| Compound | Case | Method | Remark | Arrhenius activation energy Ea,des for desorption of the intact molecule, T = 250 °C [eV] | log10 of the rate coefficient for molecular desorption in s⁻¹ at 150 °C | log10 of the rate coefficient for molecular desorption in s⁻¹ at 250 °C | log10 of the rate coefficient for molecular desorption in s⁻¹ at 350 °C | log10 of the rate coefficient for molecular desorption in s⁻¹ at 450 °C |
|---|---|---|---|---|---|---|---|---|
| NH2/NH-terminated amorphous Si3N4 (4.3 NH2/nm², 4.3 NH/nm²) | bis(cyclopentadienyl)dimethylhafnium adsorbed, cell footprint 1.16 nm² | transition-state theory on ωB97M-V//r²SCAN+rVV10 | not checked against measurements; one patch of a glass that a learned potential made; the slab has a lower form | 0.87 | 7.4 | 9.4 | 10.7 | 11.6 |